Calculated properties

We ran PBEsol on rocksalt-structured Al0.67Sc0.33N with 2.08% of its cation sites taken by Zn and 2.08% by Si (fully relaxed, single Al30Sc16SiZnN48 SQS) (remark: the same calculation in r2SCAN+rVV10 missed its lab check) and found that its total energy relative to the wurtzite structure is 48.5 meV per formula unit.

We ran HSE06 on a defect pair of substitutional F on the O site and substitutional Be on the Ga site (F_{O}–Be_{Ga}) in β-Ga2O3 (space group C2/m) (charge +1, spin 1/2, on the Ga site with 4 O at a mean 1.84 Å and the O site with 3 Ga at a mean 1.91 Å, about C1 symmetry, nucleus: O with 1 Be at 1.74 Å and 2 Ga at 1.93 to 2.13 Å, with the most spin) and found that its site-projected net spin of p character (PAW sphere) is 0.623 electrons.

We ran HSE06 on r2SCAN geometries on an H atom (neighbours Ga at 1.63 Å (which has 4 O), In at 2.06 Å (5 O); nearest O at 2.39 and 2.68 Å) at an O vacancy with one H 2.9 Å away (charge -1; as H on metal; the missing O was bonded to 2 In and 2 Ga; the metals nearest to the vacant site are Zn at 0.9 Å, In at 2.2 Å, In at 2.4 Å, Ga at 2.6 Å and Zn at 3.4 Å) in amorphous 2:3:1 indium-gallium-zinc oxide (remark: such values missed their lab check, which had only other elements; a learned potential made the glass; metals trap two of the electrons, and in HSE06 such forms are almost never as stable as charge +1) and found that its ²H quadrupole coupling constant C_Q is 0.058 MHz and its asymmetry parameter η of the electric field gradient tensor is 0.41.

We ran r2SCAN on HSE06 geometries on a defect pair of substitutional F on the C site and a C-on-Si antisite defect (F_{C}–C_{Si}) in 4H-SiC (4H polytype, charge 0, spin 1/2, on the hexagonal site of Si and the quasi-cubic site of C, about Cs symmetry, nucleus: Si with 4 C at 1.87 to 2.00 Å, 3.22 Å from the atom with the most spin) and found that its Voronoi spin population of the atom is 0.042 electrons.

We ran r2SCAN+rVV10//rev-vdW-DF2 on the reaction HCOOH* → HCO* + OH* on Rh(111) precovered with 2.5 Me-amd per nm² (1.57 nm² cell, Me-amd: N,N'-dimethylacetamidinate) (remark: the same calculation in rev-vdW-DF2 missed its lab check on clean surfaces' barriers; the barrier may be too high, as the path starts above the reactants' lowest state; the slab's lower magnetic state isn't used) and found that its transition-state energy relative to the adsorbed reactant is 0.35 eV and its reverse reaction barrier with respect to separately adsorbed products is 0.66 eV.

We ran LDA on wurtzite ZnS alloyed with Cd at 16.7% of the cation sites (fully relaxed, single Zn40Cd8S48 SQS) (remark: not checked against measurements) and found that its squared thickness-mode coupling factor k_t² is 0.5 %.

We ran HSE06 on O replacing As near the interface of Al2O3 on As-terminated In0.5Ga0.5As(001) (9.4 Å into the In0.5Ga0.5As from interface 2, the lower As-terminated (001) face of In0.5Ga0.5As against Al2O3, at a site bonded to 2 Ga + 2 In) (remark: one site in one model; one charge is only metastable; this method missed its lab check) and found that its E(+1/0) − E_V, with E_V of In0.5Ga0.5As is 0.87 eV, its thermodynamic transition level (+1/0), energy below the conduction band edge of In0.5Ga0.5As is -0.35 eV, its thermodynamic charge-state transition energy (+1/0) measured from the valence band top of amorphous Al2O3 is 4.46 eV, its depth of the (+1/0) defect level below the conduction band edge of amorphous Al2O3 is 0.98 eV, its E(+1/-1) − E_V, with E_V of In0.5Ga0.5As is 0.72 eV and its thermodynamic transition level (+1/-1), energy below the conduction band edge of In0.5Ga0.5As is -0.20 eV.

We ran optB88-vdW//rev-vdW-DF2 on the decomposition of chemisorbed or physisorbed CH3F to surface-bound CH3 and F on Hf/N-terminated HfN(100) (remark: not checked against measurements) and found that its Δ_rE for separately adsorbed species is -3.26 eV.

We ran ωB97M-V/SMD//B3LYP-D4 on the second intermediate in the aqueous cleavage of the Si-N bond of Si(NH2)(OH)2-NH2 (a cluster model of silicon nitride) by OH⁻ with N(CH3)4⁺ (3 further explicit waters, etchant at 1 mol/L, its parts already together, associative path; at this point: adduct) and found that its bond order (Wiberg) of the Si–N linkage to the departing fragment is 0.80, its IAO net charge q(Si) of the central atom is 1.79 e and its partial charge on the leaving nitrogen from intrinsic atomic orbital analysis is -1.05 e.

We ran r2SCAN-D4/SMD//B3LYP-D4 on the H2O2 + Si(OSiH3)3(NHSiH3) reaction yielding SiH3(NH2) + Si(OOH)(OSiH3)3 in water (undissociated solutes at 1 mol L⁻¹ in pure water, no explicit solvent molecules) (remark: checked against only a few measurements) and found that its change in Gibbs energy on reaction at 25 °C is -13.9 kJ/mol.

When the band of the antisymmetric Si-N stretch of NH bonded to two Si (2 modes per cell) at the reacting site before the step N-H* + MoF6 → N-MoF5* + HF on β-Si3N4(0001) with surface densities of 6.0 nm⁻² for NH2 and 6.0 nm⁻² for NH (1.5 nm² supercell) is calculated with r2SCAN+rVV10 (remark: not checked against measurements; other bonds also changed, which the equation doesn't show; less sure, as it couples to atoms that were held), the per-cell infrared absorption intensity for light polarized normal to the surface is 6.4 km/mol.

We ran r2SCAN on a Ga atom (bonded to 4 O and 1 H; to 4 O without the defect; 2.04 Å from the defect) at an O vacancy with one H 2.8 Å away (charge -1; as H on metal; the missing O was bonded to 3 In; the metals nearest to the vacant site are In at 1.6 Å, In at 1.8 Å, In at 2.3 Å, In at 3.2 Å and Ga at 3.6 Å) in amorphous In-Ga-Zn oxide (In:Ga:Zn = 3:1:1) (remark: such values missed their lab check; a learned potential made the glass; it may ionize in a larger cell; metals trap two of the electrons, and in HSE06 such forms are almost never as stable as charge +1) and found that its nuclear quadrupole coupling constant C_Q of ⁷¹Ga is 16.5 MHz and its asymmetry parameter η of the electric field gradient tensor is 0.65.

We ran r2SCAN+rVV10 on MgBr2 on HfSe2 (antiparallel heterobilayer, AbC AcB → AbC BaC sliding) (stacking listed bottom to top, anions in uppercase, layers strained to a common in-plane lattice constant) (remark: not checked against measurements) and found that its lattice constant is 3.774 Å, its in-plane strain ε_xx = ε_yy of the HfSe2 layer is 0.68 %, its in-plane strain ε_xx = ε_yy of the MgBr2 layer is -1.23 %, its Δ(V_vac,top − V_vac,bottom) is -36.1 mV, its switchable P_2D (half the absolute change in vertical dipole per area) is 0.160 pC/m and its layer–layer binding energy per unit area, AbC AcB stacked is 13.57 meV/Å².

We ran PBEsol ΔSCF on r2SCAN geometries on an added Si atom (bonded to 9 Ru at 2.48 to 2.82 Å; in the electrode's outer plane) at Si on Ru's site (in the electrode's outer plane) in a stack of amorphous SiO2 between Ru(0001) electrodes with 1.1 more O per nm² (remark: atoms' shifts narrowly missed their lab check; one small model of the interface; the oxide's binding energies are probably too high) and found that its Si 2p XPS peak position in binding energy (E_F = 0, calibrated to one measured peak) is 99.83 eV.

We ran r2SCAN on HSE06 geometries on Co on C's site in C (space group Fd-3m) (charge 0, spin 1/2, about C2v symmetry, nucleus: Co with 4 C at 1.73 to 1.75 Å, part of the defect and with the most spin) (remark: not checked against measurements) and found that its e²Qq/h (⁵⁹Co) is -156 MHz.

We ran PBEsol ΔSCF on r2SCAN+rVV10 geometries on a surface Co atom (bonded to 9 Co, and to N of the adsorbate; 0.3 Å above the adsorbate-free surface's top heavy atom) beside intact adsorbed NEt3 on bare Co(0001) slab (adsorbed at a surface density of 1.19 × 10¹⁴ per cm²) (remark: its lab check passed, but had no case like this; its calibration, in a metal, may not carry over; about the mean of a spin-split line) and found that its BE(Co 2p3/2) relative to the Fermi edge with single-line experimental calibration is 778.15 eV.

We ran LAK on r2SCAN geometries on rutile GeO2 (P42/mnm) doped with Ta on 2.08% of the Ge sites (7.5×10²⁰ cm⁻³) (periodic neutral impurities, r2SCAN lattice of the undoped host, spin-orbit coupling neglected) (remark: the same calculation in HSE06 missed its lab check; dopant states pin the Fermi level, so the carrier count is an estimate) and found that its calculated Δ(E_C − E_V) on doping for the host-like band edges is 0.098 eV.

When the overall reaction 5 TiCl4(g) + 32 SiHCl3(g) ⟶ Ti5Si3(s) + 29 SiCl4(g) + 16 H2(g) is calculated with CCSD(T) with measured sublimation enthalpies and rev-vdW-DF2's formation energy of the solid, the 298 K reaction enthalpy is -0.44 eV.

When a defect pair of substitutional La on the Al site and substitutional F on the O site (La_{Al}–F_{O}) in α-Al2O3 (space group R-3c) (charge -1, atom: F with 2 Al at 1.81 to 2.03 Å, 4 O at 2.17 to 2.29 Å and 1 La at 2.33 Å, part of the defect) is calculated with HSE06 ΔSCF on r2SCAN geometries (remark: such values missed their lab check, which had only other elements), the F 1s XPS chemical shift vs. F on the O site (q = +1) is -3.88 eV.

We ran rev-vdW-DF2 on Al(C2H5)3(ads) on (Al,Sc)-terminated Al3Sc(111) with C2H5(ads) already present at 5.2 nm⁻² (1.16 nm² surface supercell) and found that its q_ads (Bader) is 0.00 e, its Δφ on adsorption is 0.23 eV and its highest unscaled harmonic adsorbate frequency ω_max is 2980 cm^-1.

We ran r2SCAN+rVV10 on a Sn atom (in C8H21N2Sn; bonded to 2 N and C, and to O of the surface) of the adsorbed product of the step O-H* + Sn(tBu)(NMe2)3 → O-Sn(tBu)(NMe2)2* + HNMe2 on α-cristobalite SiO2(101) surface with 4.9 single silanol groups per nm² (adsorbed at a surface density of 0.61 × 10¹⁴ per cm²) (remark: the product may have lower forms) and found that its minimum Sn–N bond length is 2.06 Å, its maximum Sn–N bond length is 2.07 Å, its Sn–C bond length is 2.20 Å, its adsorbate–surface Sn–O bond length is 1.97 Å and its perpendicular height above the outermost heavy atom of the adsorbate-free substrate is 1.6 Å.

We ran HSE06 on a defect pair of substitutional Mg on the Zr site and substitutional Ge on the Zr site (Mg_{Zr}–Ge_{Zr}) in monoclinic ZrO2 (space group P21/c) (charge -1, spin 1/2, about C1 symmetry, nucleus: Zr with 7 O at 2.01 to 2.33 Å, 2.16 Å from the atom with the most spin) (remark: this charge is never the stable one; the isotropic part lacks core polarization) and found that its anisotropic component (A∥ − A_iso)/2 of the ⁹¹Zr hyperfine tensor is -0.62 MHz.

When a Ga atom (bonded to 4 O; to 5 O without the defect; 2.49 Å from the defect) at an O vacancy (charge +2; the missing O was bonded to 3 Ga; nearest metals Ga at 2.1 Å, Ga at 2.5 Å, Ga at 2.8 Å, Ga at 3.1 Å and Ga at 3.2 Å) in amorphous In-Ga mixed oxide with a molar In-to-Ga ratio of 1:5 is calculated with r2SCAN (remark: such values missed their lab check; a learned potential made the glass), the nuclear quadrupole coupling constant C_Q of ⁷¹Ga is 16.8 MHz and the asymmetry parameter η of the electric field gradient tensor is 0.33.

When a C atom (in C6H18N3Zr; bonded to 3 H and N; one of 6 alike) of the adsorbed product of the step Zr(NMe2)4 → Zr(NMe2)3* + NMe2* on pristine (10-10)-oriented slab of wurtzite-phase ZnO (adsorbed at a surface density of 0.75 × 10¹⁴ per cm²) is calculated with HSE06 ΔSCF on r2SCAN+rVV10 geometries (remark: its lab check passed, but had no case like this; the product may have lower forms), the BE(C 1s) relative to E_vac of the surface prior to adsorption (single-line experimental calibration) is 291.29 eV.